GAM run on HfN₂Sc (P4/mmm) finished: (ρλ)_ab = 10.70 10⁻¹⁶ Ω m², ρλ figure of merit for c-axis transport = 11.24 10⁻¹⁶ Ω m²
r2SCAN run on zirconium disilicide (ZrSi₂) (I4/mmm) finished: (ρλ)_ab = 7.493 10⁻¹⁶ Ω m², ρλ figure of merit for c-axis transport = 8.194 10⁻¹⁶ Ω m², ΔE (vs. Cmcm phase) = 319.3 meV/atom